DFT results

With r²SCAN+rVV10, we obtain for monoclinic Ag16Sn7MoTe16Se8 in Pm (ISPIN = 1) a formation energy of -0.13 eV per atom.
Calculations on monoclinic Na2CrF4 in P21/c with HSE yield a formation energy of -2.83 eV per atom.
Calculations on monoclinic Hg4SiS6 in Cc with r²SCAN+rVV10 yield a formation energy of -0.37 eV per atom.
With r²SCAN, we obtain for Ti6GaC in R-3 a formation energy of -0.38 eV per atom.